Simulation summary

Calculations on the (20-23) GaNi3Mn2 surface (P63/mmc) with r2SCAN yield a surface energy of 1.97 J/m². With HSE06, we obtain for Y2ScN3 (P-3m1) a computed band gap of 0.99 eV. Calculations on ZnYAsS (P3m1) with HSE06+D3 yield an energy of formation of -1.39 eV per atom. Calculations on NiBO3 (R-3) with r2SCAN+U yield an energy of formation of -1.77 eV per atom. Calculations on Sc2MgSiO6 (P21/c) with r2SCAN yield a volume of 9.4 Å³ per atom. Calculations on Ni14Zr7Y14KSi14Cl14 (P-3) with r2SCAN+rVV10 yield a share of the equilibrium shape on its main form of face of 86 %, a flatness of the equilibrium shape of 11.66 and an elongation of the equilibrium shape of 1. With r2SCAN, we obtain for Cr5Se8 (C2/m) a net moment of 1.08 μB per atom. With r2SCAN, we obtain for the (110) surface of Sr3Ge2 (P4/mbm) a surface energy of 0.60 J/m². Calculations on Th7Sb6F10 (P-6) with r2SCAN yield a net moment of 0.00 μB per atom. Calculations on VRb3Se4 (I-43m) with r2SCAN yield a density of 3.69 g/cm³, an energy above competing phases of 63 meV/atom and a cohesive energy of 3.35 eV/atom. With r2SCAN+rVV10, we obtain for NaSi3BO8 (P-1) an energy of formation of -2.90 eV per atom. Calculations on ZrMgF6 (R-3) with r2SCAN yield an energy of formation of -3.97 eV per atom. With r2SCAN, we obtain for Mo3Na2Se4 (P-1) a computed band gap of 1.24 eV. Calculations on Al7Ru2Ni6Si2 (P-3m1) with r2SCAN yield an energy of formation of -0.62 eV per atom. With r2SCAN, we obtain for Mg3N2 (R-3c) a net moment of 0.00 μB per atom. With r2SCAN+rVV10, we obtain for Sc3Ge6SbTe12 (P-1) a volume of 29.1 Å³ per atom.